## GaN, Li-As pair (Li_Ga–As_N), charge -2, atom: Ga with 3 N at 1.96 Å and 1 As at 2.26 Å, 2.3 Å from the defect
r²SCAN results
net Bader charge on Ga in the ground state: 1.34 e
defect-induced change in the Bader charge on gallium: -0.27 e